[r2SCAN+rVV10] Ni3PtSe8 (R-3m) (remark: metallic, and in good metals electrons carry most of the heat): B/G = 2.90, longitudinal sound velocity = 3.16 km s⁻¹, shear sound velocity = 1.53 km s⁻¹, mean sound velocity vm = 1.72 km s⁻¹, characteristic Debye temperature Θ = 189 K, minimal lattice thermal conductivity (k_min) = 0.47 W m-1 K-1
[r2SCAN+rVV10] GeS (P63mc): E above hull = 85 meV/atom, cohesive energy Ec = 3.78 eV per atom, ρ = 3.70 g/cm³ [expt.: GeS (Pnma): cohesive energy 715 kJ/mol (heats of formation); GeS (amorphous): density 3.31 g/cm³]
[r2SCAN+rVV10] Bi2Sb2Te3Se3 (R3m): mh (∥ ab) = 0.36 m0, m*h,∥c = 0.37 m0
[r2SCAN] YRuO4 (P21/c): E above hull = 0.0 meV/atom, cohesive energy Ec = 5.93 eV per atom, ρ = 5.88 g/cm³
[r2SCAN] BaAuGa3 (Cmcm): number of electrons in occupied 5p states per Ba atom = 5.9, barycentre of the filled part of the Ba 5p band referenced to the Fermi energy = -13.47 eV, number of electrons in occupied 5d states per Au atom = 9.6, barycentre of the filled part of the Au 5d band referenced to the Fermi energy = -4.92 eV, number of electrons in occupied 4s states per Ga atom = 1.3, barycentre of the filled part of the Ga 4s band referenced to the Fermi energy = -6.06 eV
[r2SCAN] K2AgAuF6 (I4/mmm): mh (∥ ab) = 2.1 m0, m*h,∥c = 0.58 m0
[r2SCAN+rVV10] PuBr4 (C2/c): hole eff. mass (2° from [101]) = 1.3 m0, mh* along b = 4.1 m0, hole eff. mass (28° from ab-plane normal) = 30 m0
[r2SCAN] Sr3Rh2PaO9 (C2/m): formation enthalpy = -2.51 eV per atom